First-principles data

[DFT-HSE06] Sr₅Ga₂Al₃Sn [P6̄m2, no. 187], Si dopant on a Ga site, 1 in 6 (remark: doubtful: it includes the strain energy of another functional's geometry): energy of substitution = -0.02 eV
[r2SCAN+rVV10] BaCo2B2 [I4/mmm], (100) surface, 12.6 Å film: work function = 3.49 eV